Computed values

PET-OMAD-S+D3(BJ) (machine-learned potential) predicts that ordered InAs₀.₆Sb₀.₄ [C2, #5] has a bulk modulus K of 53 GPa.
PET-OMat-S (machine-learned potential) predicts that AuBe [Pm3̄m, #221] has a bulk modulus K of 138 GPa.
PET-OMat-S (machine-learned potential) predicts that NbMoN₂ [P3m1, #156] has a bulk modulus K of 238 GPa.
MACE-MPA-0 (machine-learned potential) gives LiPb2ReO6 [Fm-3m] a bulk modulus K of 79 GPa.